DFT results

lanthanum palladium silver antimonide (La2Pd4AgSb3) in C222, #21, tin dopant on an antimony site (Sn_Sb) (5-fold site), 1 in 9 by r2SCAN → unit-cell edge length a 6.483 Å, lattice parameter b 6.512 Å, cell length c 10.58 Å, mean distance between the dopant and its 5 nearest neighbours 2.653 Å, relative change in mean atomic volume 0.007 %
Ga6P2AsSb3 in P3m1 by r2SCAN → unit-cell edge length a 4.128 Å, cell length c 20.26 Å